Computed values

crystal & space group & case & functional & remark & result \\
\hline
HfN & Fm3̄m & Ga on the N site (Ga(N)), element-rich limits at μ_i = μ_i(pure element) or where a vacancy formation energy reaches zero, other compounds neglected & RPBE on r2SCAN geometries & not checked against measurements & Ga impurity formation energy in the Hf-rich limit, referenced to bulk Ga 3.54 eV; Ga impurity formation energy in the N-rich limit, referenced to bulk Ga 4.31 eV \\
α-Al₂O₃ & R3̄c & Mg on the Al site neighboring Cl on the O site (Mg(Al)–Cl(O)), charge +1, spin 1/2, about C1 symmetry, nucleus: Al with 5 O at 1.77 to 2.02 Å and 1 Cl at 2.26 Å, 2.02 Å from the atom with the most spin & DD-PBE0 on HSE06 geometries & this charge is never the stable one; the isotropic part lacks core polarization & a_iso(²⁷Al) -10.2 MHz; ²⁷Al dipolar hyperfine coupling b (A_∥ = a_iso + 2b) 0.85 MHz \\
1.5% biaxially tensile-strained SiO₂/Si(001) stack & - & Si atom (bonded to 3 Si at 2.36 to 2.49 Å; 2.1 Å from the defect's centre; 8.6 Å into the Si from the interface) at a Si vacancy (charge 0; 7.6 Å into the Si from the interface) in a stack & PBEsol ΔSCF on HSE06 geometries & atoms' shifts narrowly missed their lab check; one small model of the interface; the frozen core made Si's shifts 12% too large in test molecules & ΔE_B(Si 2p) referenced to the mean E_B inside the Si without the defect -0.02 eV; initial-state contribution to the Si 2p core-level shift relative to the mean line position inside the defect-free Si 0.45 eV; contribution of final-state effects to ΔE_B(Si 2p), measured from the mean E_B inside the Si without the defect -0.47 eV \\
zinc-blende AlSb & - & Mg in an interstitial position (Mgᵢ), charge +2, defect conc. 1E20 cm-3, w/o free-carrier scattering & PBEsol (partly with r2SCAN force constants) + T-matrix and Boltzmann transport & the same calculation in r2SCAN missed its lab check on dopants that give free carriers; the defect's scattering is probably a little low & average phonon-defect scattering rate at 0.5 THz due to force-constant changes only 0.013 ns⁻¹; average phonon-defect scattering rate at 1 THz due to force-constant changes only 0.44 ns⁻¹; average phonon-defect scattering rate at 1.5 THz due to force-constant changes only 12 ns⁻¹; average phonon-defect scattering rate at 2 THz due to force-constant changes only 57 ns⁻¹; average phonon-defect scattering rate at 3 THz due to force-constant changes only 59 ns⁻¹ \\
non-crystalline In–Ga–Zn oxide with [In]:[Ga]:[Zn] = 1:3:6 & - & O atom (neighbours Zn at 1.92 Å (which has 4 O), Ga at 1.94 Å (5 O), Zn at 1.96 Å (4 O), Zn at 2.09 Å (4 O)), undefected host, quenched structure no. 7, broadening width 1 eV, energies corrected to reproduce the experimental peak in ZnO & LAK with a full core hole on r2SCAN geometries & such values missed their lab check; a learned potential made the glass & onset energy of the oxygen K-edge NEXAFS spectrum at the 0.25 Mb level 532.01 eV; center of gravity of the O K-edge absorption from 528 to 548 eV 539.11 eV; O K-edge NEXAFS peak position (1st of 4) 535.1 eV; energy position of oxygen K-edge XANES peak 2 of 4 537.1 eV; O K-edge absorption peak energy (3rd of 4 peaks) 539.8 eV; oxygen K-edge absorption peak energy (4th of 4 peaks) 543.7 eV \\
dangling bond of Si3≡Si• type near the Si(001)/HfSiO₄ interface & - & 0.5 Å into the Si from interface 2, the lower (001) face of Si against HfSiO4, total charge 0, reaction: Si• + HCl → Si-Cl + H & HSE06 + transition-state theory with a kT/h prefactor & one path at one site in one model; a route with other bond changes is lower; the released atom ends up bonded, not free; not checked against measurements & log10 of the forward rate constant (s⁻¹) from the ZPE-corrected barrier at 125 °C 6.5; log10 of the forward rate constant (s⁻¹) from the ZPE-corrected barrier at 400 °C 9.4; log10 k_−1 (k_−1 in s⁻¹, reverse step, ZPE-corrected) at 125 °C -10.0; log10 k_−1 (k_−1 in s⁻¹, reverse step, ZPE-corrected) at 400 °C -0.4 \\
amorphous InGaZnO₄ surface carrying 6.9 × 10¹⁴ OH/cm² & - & band of the Al-O stretch of O bonded to Al, Ga and In (mixed with the Ga-O stretch of O bonded to Al, Ga and In; the higher in wavenumber of 2 such; one mode per cell) at the reacting site after the step O-H* + O-AlMe2* → (O)2AlMe* + CH4 (earlier: AlMe3 monomer binds at O-H and loses Me as CH4), 1.2 nm² per periodic cell & r2SCAN+rVV10 & one small patch, and a learned potential made the glass; the product may have lower forms & ⟨d⟩ of the stretching bonds 1.800 Å \\
anatase cell of 16 TiO₂ units with 1 La and 1 P occupying Ti positions & - & most stable configuration found, cell and ions fully relaxed, P1 symmetry, ideal anatase axes (a ≤ b), single-domain response at fixed strain, T = 0 K & PBEsol & the same calculation in r2SCAN+rVV10 missed its lab check; the cell is polar, so this may be a frozen ferroelectric's response & relative permittivity ε_r in the b direction from the D–E chord between ±1 MV/cm 55.0; change in b-axis polarization from 0 to 1 MV/cm, for the stiffer sign of the field 4.45 μC/cm2; W_st (1 MV/cm, E ∥ b, stiffer sense) 2.18 J/cm³; field-induced polarization at 1 MV/cm along b in the softer sense 5.10 μC/cm2; b-axis energy storage density (ESD) at 1 MV/cm in the softer sense 2.62 J/cm³ \\
amorphous In-Zn-O with In:Zn = 1:5 & - & O atom (bonded to 2 In and 2 Zn; 3.66 Å from the defect) at interstitial H (charge -1; as a hydroxyl; nearest metals Zn at 2.5 Å, Zn at 2.5 Å, Zn at 2.5 Å, Zn at 2.6 Å and Zn at 3.1 Å) & r2SCAN & not checked against measurements; a learned potential made the glass; it may ionize in a larger cell; metals trap two of the electrons, and in HSE06 such forms are almost never as stable as charge +1; without the cell's charged background, about 0.2 eV higher per unit of positive charge; with the core hole its sign may differ & O 1s BE shift (initial state only) vs. mean O BE of the defect-free film 0.17 eV; initial-state ΔBE(O 1s) vs. the same atom without the defect 0.38 eV \\
β-Si₃N₄ & P6₃/m & Ge on the Si site (Ge(Si)), uncharged & PBEsol (partly with r2SCAN force constants) + T-matrix & not checked against measurements; this method makes the pure crystal's conductivity far too high & lowest resonance frequency in phonon scattering from the phase shifts, including broad resonances 6.4 THz \\
InP(100)-(2×2), ending in P dimers with one H each & - & recoil ejection of H from the surface, outermost H coordinated to 1 P of the surface, one run after a 3.532 eV kick straight out along the normal, lateral cell area 1.39 nm², 0 K & r2SCAN molecular dynamics & - & site-projected magnetic moment of the H (atomic spheres) at 2.22 fs 0.00 μB; site-projected magnetic moment of the H (atomic spheres) at 5.36 fs 0.25 μB; site-projected magnetic moment of the H (atomic spheres) at 10.44 fs 0.34 μB; site-projected magnetic moment of the H (atomic spheres) at 18.03 fs 0.37 μB \\
reaction Rh(acac)(cod)* → Rh(CH3C(O)CHC(CH2)O)(cod)* + H* on Rh(211) precovered with 1.1 acac per nm² & - & 1.78 nm² cell, acac: acetylacetonate, cod: 1,5-cyclooctadiene & optB88-vdW//rev-vdW-DF2 & the same calculation in rev-vdW-DF2 missed its lab check on clean surfaces' barriers & E_TS − E_IS, with the adsorbed reactant as initial state 0.49 eV; E_TS − E(gas-phase reactant) -3.07 eV \\
Ga₂SSe₂ monolayer, α-In₂Se₃ structure, sulfur-gallium-selenium-gallium-selenium from the bottom & - & polar form with its fourfold metal at the bottom, uniform polarization reversal at fixed lattice & HSE06 on r2SCAN+rVV10 geometries & not checked against measurements; not at this method's own saddle & ΔE_sw from the polar form 76.75 meV per 5-atom cell \\
V₂AlC & P6₃/mmc & Oᵢ diffusion, slowest axis ∥ [001] & r2SCAN+rVV10 + harmonic transition-state theory on rescaled r2SCAN geometries and vibrations & not checked against measurements; one saddle of the network is mostly a move of host atoms, with an assumed prefactor & log10 diffusivity (m²/s, T = 100 °C) -81.7; log10 diffusivity (m²/s, T = 400 °C) -47.6; log10 diffusivity (m²/s, T = 800 °C) -31.8; diffusion activation energy Q (from the slope of the Arrhenius plot at 400 °C) 5.66 eV; log₁₀[D₀/(m² s⁻¹)] at 400 °C -5.2 \\
free-standing (011) slab of polar orthorhombic (Pca21) Hf₀.₅Zr₀.₅O₂ with 8 cation layers & - & spontaneous polarization along c, Hf/Zr/Hf/Zr plane sequence, top and bottom surfaces each with 1 HCl added per 37 Å² & r2SCAN+rVV10 & not checked against measurements; it may have no barrier to the lower form; only metastable & (d_1,2 − d_bulk)/d_bulk for cation planes numbered from the +P face -17.9 %; (d_2,3 − d_bulk)/d_bulk for cation planes numbered from the +P face 10.4 %; (d_3,4 − d_bulk)/d_bulk for cation planes numbered from the +P face -3.5 %; (d_4,5 − d_bulk)/d_bulk for cation planes numbered from the +P face 5.8 % \\
gaseous PtF & - & name: platinum monofluoride & binary-encounter-Bethe (BEB) theory on G0W0 levels//ωB97X-D3(BJ) & not checked against measurements & peak total electron-impact ionisation cross-section 8.64 Å²; incident electron energy at maximum ionization cross section 82 eV \\